First-principles data

* [MoCl₅(H₂O)]⁻(aq), octahedral structure, 2S + 1 = 3: B3LYP-D4/C-PCM with no outer waters minimum Mo–Cl bond length 2.380 Å, longest Mo–Cl bond distance 2.386 Å, molybdenum–water bond length 2.229 Å